{"compound": "a single Cu adatom on Cu(100) with Pt in a quarter of its top layer", "method": "transition-state theory on PBEsol with r2SCAN+rVV10's prefactor", "remark": "not checked against measurements; the added element's arrangement is assumed", "adatom hop rate per path along the easy diffusion direction at 25 °C [s⁻¹]": 100, "adatom hop rate per path along the easy diffusion direction at 100 °C [s⁻¹]": 14000, "adatom hop rate per path along the easy diffusion direction at 250 °C [s⁻¹]": 3.5e+06, "adatom hop rate per path along the easy diffusion direction at 400 °C [s⁻¹]": 7.7e+07}
{"compound": "lone Mo ad-atom on Ag(110)", "method": "transition-state theory on RPBE with r2SCAN+rVV10's prefactor", "remark": "the same calculation in r2SCAN+rVV10 missed its lab check on barriers; the adatom is metastable, as it's lower once it enters or rearranges the surface; the prefactor is assumed, and may be tenfold off", "adatom hop rate per path along the easy diffusion direction at 25 °C [s⁻¹]": 1.6e+10, "adatom hop rate per path along the easy diffusion direction at 100 °C [s⁻¹]": 4.7e+10, "adatom hop rate per path along the easy diffusion direction at 250 °C [s⁻¹]": 1.6e+11}